{"formula": "TaRhGe", "sg": "Pnma", "case": "structure optimized with r2SCAN, axes chosen so that c > a > b", "xc": "r²SCAN+SOC + Boltzmann transport with a constant mean free path", "remark": "not checked against measurements", "transverse orbital magnetoresistance Δρ/ρ (averaged over three axes, with field times mean free path at 100 T nm) [%]": 3.5, "transverse orbital magnetoresistance Δρ/ρ (averaged over three axes, with field times mean free path at 1000 T nm) [%]": 140, "longitudinal orbital magnetoresistance Δρ/ρ (averaged over three axes, with field times mean free path at 100 T nm) [%]": 0.99, "longitudinal orbital magnetoresistance Δρ/ρ (averaged over three axes, with field times mean free path at 1000 T nm) [%]": 19}
{"formula": "2H-tungsten disulfide", "case": "Sr at the W position, best-case growth conditions for incorporation, μ_Sr = -4.94 eV and μ_W = -2.74 eV with the elemental standard states as zero", "xc": "r²SCAN+rVV10 with HSE06 band edges", "remark": "not converged with the cell's size; a lower state may be missing; not checked against measurements", "formation energy with Fermi level at valence band top (charge -1) [eV]": 6.49, "formation energy with Fermi level at valence band top (charge -2) [eV]": 7.34, "formation energy with Fermi level in mid gap [eV]": 5.70}
{"formula": "first transition state (TS1) for breaking the Si-N bond of the Si3N4 model cluster Si(NH2)3-NHSi(OH)3 with HF2⁻(aq)", "case": "3 further explicit waters, etchant at 1 mol/L, associative path; at this point: Si-F forms", "xc": "ωB97M-V/SMD//B3LYP-D4", "Si-N Wiberg bond order (bond to the leaving group)": 0.80, "intrinsic atomic orbital charge on the central Si [e]": 1.76, "intrinsic atomic orbital charge on the leaving N [e]": -1.20, "Si-F Wiberg bond order (forming bond)": 0.15}
{"formula": "a-TiO2 slab with 4.1 surface OH per nm²", "case": "reaction O-H* + Hf(NMe2)4 → O-Hf(NMe2)3* + HNMe2 (Hf(NMe2)4 = tetrakis(dimethylamido)hafnium) at a full inhibitor layer of trimethoxy(propyl)silane (bound by Si(nPr)(OMe)3 + H* → SiC5H13O2* + CH4O; 2.0 per nm²), 10 Pa gas pressure, 1.46 nm² cell", "xc": "transition-state theory on r²SCAN+rVV10", "remark": "not checked against measurements; one patch of a glass that a learned potential made; other bonds change too; with estimated vibrations", "Arrhenius activation energy of desorption of the gaseous product (250 °C) [eV]": 0.65, "log10 of the prefactor of desorption of the gaseous product in s⁻¹ (250 °C)": 18.0, "log10 of the rate constant of desorption of the gaseous product in s⁻¹ (250 °C)": 11.7}